HSE06 on r2SCAN geometries predicts that an O atom (bonded to 1 Ga and 3 Zn; 2.95 Å from the defect) at an O vacancy (charge 0; the missing O was bonded to 1 Ga and 2 Zn; nearest metals Ga at 1.5 Å, Zn at 1.5 Å, Zn at 1.9 Å, Ga at 3.0 Å and Zn at 3.3 Å) in amorphous Ga-Zn oxide (Ga:Zn = 1:2) (remark: such values missed their lab check; a learned potential made the glass) has a ¹⁷O C_Q of -1.41 MHz.

LAK on r2SCAN geometries gives an O atom (of a hydroxyl; neighbours In at 2.10 Å (which has 6 O), In at 2.12 Å (6 O); H at 0.982 Å; 0.98 Å from the defect) at interstitial H (charge +1; as a hydroxyl; nearest metals In at 2.5 Å, In at 2.5 Å, In at 2.6 Å, In at 2.9 Å and Ga at 3.0 Å) in amorphous oxide of In and Ga in the atomic ratio 2:1 (remark: such values missed their lab check; a learned potential made the glass; the sign means little, as η is near 1) a ¹⁷O C_Q of -5.29 MHz and an asymmetry parameter η of the electric field gradient tensor of 0.71.

HSE06 on r2SCAN geometries gives an O atom (bonded to 1 In, 1 Ga and 1 Zn at 1.81 to 2.12 Å) in amorphous mixed oxide of indium, gallium and zinc in the atomic proportions 1:2:1 (defect-free, quenched sample 5) (remark: such values missed their lab check; a learned potential made the glass) a ¹⁷O C_Q of 4.22 MHz.

HSE06 on r2SCAN geometries predicts that an O atom (bonded to 3 Ga; 3.98 Å from the defect) at interstitial H (charge -1; as a hydroxyl; nearest metals Ga at 2.4 Å, Ga at 2.5 Å, In at 2.6 Å, Ga at 3.0 Å and Ga at 3.1 Å) in amorphous In-Ga oxide (In:Ga = 1:5) (remark: such values missed their lab check; a learned potential made the glass; metals trap two of the electrons, and in HSE06 such forms are almost never as stable as charge +1) has a ¹⁷O C_Q of 5.75 MHz.